zinc-blende boron monophosphide(110) (F4̄3m, no. 216), 19.2-Å-thick slab by PBE (remark: doubtful: it includes the strain energy of another functional's geometry) -> surface energy 2.02 J/m²
ordered Ga₀.₄Al₀.₆Sb(112̄0) (Cm, no. 8), 6.5-Å-thick slab by PBEsol -> surface energy 0.63 J/m²
F₂LaN₂V(110) (Imma, no. 74), 5.3-Å-thick slab by PW91 -> surface energy 0.60 J/m²
ordered W₀.₅Mo₀.₅Ge₀.₅Si₁.₅(010) (Amm2, no. 38), 6.9-Å-thick slab by PET-OMat-S (machine-learned potential) -> surface energy 1.87 J/m²